At the r2SCAN-D4/SMD//B3LYP-D4 level, neutral Si–N bond hydrolysis in Si(CH3)3–NHSiH3 (SiCN cluster model) in water (direct mechanism in pure water, no adduct, 3 extra explicit H2O) (remark: this method missed its lab check; ωB97M-V's Si-N barriers are far below those from measured etch rates) shows a free energy of activation ΔG_act (25 °C, max. rise from reactants or any prior minimum) of 115.9 kJ mol⁻¹ and a log₁₀(k_TST/s⁻¹) per bond (pure H₂O, 25 °C) of -7.5.
According to r2SCAN+rVV10, 5-atom Ti nucleus on a Mo(110) substrate (unreacted with the surface) (remark: this method missed its lab check) has an energy of the heaped or upright form less the flat-lying form of 1.76 eV.
At the PW6B95-D3(BJ)//ωB97X-D3(BJ) level, the gas-phase ligand exchange Ru(acac)2(CO)2 + Si2H6 → RuH(acac)(CO)2 + CH3C(O)CHC(CH3)OSiH2SiH3 (acac: acetylacetonate) (remark: not checked against measurements; part of the path wasn't followed, so the barrier may be higher) shows a Δ‡H at 298 K (singlet PES, referenced to separated reactants) of 98.4 kJ mol⁻¹.
According to DD-PBE0 on HSE06 geometries, the vacancy-O pair (Vac_Si–O_i) in 4H-SiC (4H polytype, charge +1, spin 1/2, on the hexagonal site of Si, about Cs symmetry, nucleus: Si with 4 C at 1.87 to 1.90 Å, 4.57 Å from the atom with the most spin, mean of 2 alike) (remark: a lower, rearranged state exists; the isotropic part lacks core polarization) has an isotropic ²⁹Si hyperfine parameter A_iso of -9.79 MHz and a ²⁹Si anisotropic HFCC A_aniso (A∥ = A_iso + 2A_aniso) of -1.31 MHz.
According to r2SCAN ΔSCF on r2SCAN+rVV10 geometries, a surface Al atom (bonded to 4 O and 2 F; 2.7 Å below the surface's top heavy atom) of a-Al2O3 with F coverage of 7.2 nm⁻² (remark: its lab check passed, but had no case like this; one small patch, and a learned potential made the glass; the surface is metastable, as it has a lower form) has an Al 2p3/2 chemical shift referenced to the substrate's own Al 2p3/2 line of 0.79 eV, an initial-state term of ΔE_B(Al 2p3/2) relative to the substrate line of 0.60 eV and a final-state relaxation term in BE(Al 2p3/2) − BE(substrate Al 2p3/2) of 0.19 eV.
According to DFT (PBEsol), wurtzite Al0.75Sc0.25N doped with 8.33% La on the cation sites ((0001) growth plane, -3% biaxial strain, disorder represented by a single quasi-random Al32Sc12La4N48 supercell) (remark: the same calculation in r2SCAN+rVV10 missed its lab check) has a k_t^2 of 9.3 %.
At the ωB97M-V/C-PCM//B3LYP-D4 with no outer waters level, [Y(H2O)8]³⁺ + NO3⁻ ⇌ [Y(NO3)(H2O)7]²⁺ + H2O in water (ligand, in any protonation state: nitrate) (remark: the same calculation in ωB97M-V/SMD missed its lab check) shows a log10 of the complex formation constant at 25 °C of 5.9.
At the r2SCAN with HSE06 band edges level, substitutional Pb on the Zr site (Pb_Zr) in m-ZrO2 (remark: such peaks were too low in GaN) shows a peak emission energy E_em for hole capture at charge -2 (if radiative) of 2.13 eV.
At the transition-state theory on ωB97M-V//r2SCAN+rVV10 level, the etch step (*N)2(*NH)SiF + HCOOH(g) → (*N)2SiF(OCHO)···*NH2 (HCOOH adding across the Si-N back bond (to *NH)) on β-Si3N4(0001) with 6.0 × 10^14 cm⁻² NH2 and 6.0 × 10^14 cm⁻² NH (surface area of 1.50 nm² per cell) (remark: r2SCAN+rVV10 missed its lab check on barriers; a lower path may exist) shows a common logarithm of the reaction frequency per free site in s⁻¹ at 25 °C, gas supplied at 1 Torr of -8.6, a common logarithm of the reaction frequency per free site in s⁻¹ at 250 °C, gas supplied at 1 Torr of -4.8, a common logarithm of the reaction frequency per free site in s⁻¹ at 600 °C, gas supplied at 1 Torr of -2.7, a lg(k/s⁻¹) at 25 °C, reactant already adsorbed of -7.1, a lg(k/s⁻¹) at 250 °C, reactant already adsorbed of 0.9 and a lg(k/s⁻¹) at 600 °C, reactant already adsorbed of 5.1.
According to r2SCAN meta-GGA, the Al interstitial (Al_i) in zircon-type HfSiO4 (in the energetically most favorable arrangement on its migration route) (remark: not checked against measurements) has a relaxation volume in charge state +3 with the Fermi level at the valence band maximum of 8.8 Å³ and a defect relaxation volume in charge state +3 at E_F = E_CBM of 20.8 Å³.
According to r2SCAN+rVV10, a pseudomorphic Pt overlayer on Ag(100) (2 ML film) has a work function of 5.83 eV, a shortest distance between the first layer and substrate Ag atoms of 2.84 Å, a net Bader charge per atom of the first layer of -0.10 e, an abs(μ_spin) per atom (Hirshfeld, top layer) of 0.40 μ_B and a d-band center of the topmost atomic layer (E_F = 0) of -2.14 eV.
According to r2SCAN+rVV10, the Ru interstitial (Ru_i) in 2H-MoSe2 (space group P6_3/mmc, hexagonal) (remark: this charge state isn't settled) has a nearest-neighbour distance d_NN of Ru (neighbour: Se), charge +1 of 2.35 Å and a nearest-neighbour distance d_NN of Ru (neighbour: Se), charge 0 of 2.32 Å.
According to ωB97M-V/SMD//B3LYP-D4, the aqueous reaction CH3C(O)OOH + Si(SiH3)3(OSiH3) → CH3COOH + Si(SiH3)2(OSiH3)2 (undissociated molecules at 1 mol/L in pure water, no explicit solvent) (remark: checked against only a few measurements) has a reaction Gibbs energy Δ_rG at 25 °C of -520.6 kJ mol⁻¹ and an electronic reaction energy of -526.9 kJ mol⁻¹.
According to HSE06 hybrid DFT, an O vacancy near the interface of amorphous HfO2 on amorphous InGaZnO4 (1.4 Å into the amorphous InGaZnO4 from interface 1, at a site bonded to 1 Ga + 2 Zn) (remark: one site in one model; includes a wider rearrangement of the stack; the carrier is trapped on other atoms nearby; not converged with the cell's size; a lower structure may be missing; this method missed its lab check) has an effective correlation energy U for defect charge q = +1 of -0.61 eV.
At the r2SCAN meta-GGA level, Cl on O's site in amorphous In-Ga-Zn oxide (In:Ga:Zn = 2:1:1) (charge -1, as a chloride ion, with two electrons trapped near it, with Cl bonded to In at 2.51 Å, In at 2.61 Å, In at 3.00 Å) (remark: a learned potential made the glass; in a larger cell the conduction band may take its electrons) shows a highest local vibrational mode frequency of the defect (harmonic, frozen host) of 254 1/cm and a Bader effective charge of that Cl of -0.67 e.
At the r2SCAN meta-GGA level, a Ga dangling bond (backed by three N) near the interface of SiO2 on GaN(1-100) (0.7 Å into the GaN from interface 2, total charge 0, reaction: Ga• + H2 → Ga-H + H) (remark: one path at one site in one model; the end was held apart, and is no minimum; not checked against measurements) shows an E_FS − E_IS of 1.22 eV.